[DFT-r2SCAN] LuThPt2 (Fm-3m, No. 225): net magnetic moment μ = 0.0 Bohr magnetons per atom
[r²SCAN+U] manganese(II) oxide (MnO) (P42/mnm, No. 136): net magnetic moment μ = 0.0 Bohr magnetons per atom
[DFT-r2SCAN] ordered Hg0.5Cd0.5S (P-4m2, No. 115): net magnetic moment μ = 0.0 Bohr magnetons per atom
[DFT-r2SCAN] Y12Ni5Ga2 (Imm2, No. 44): net magnetic moment μ = 0.0 Bohr magnetons per atom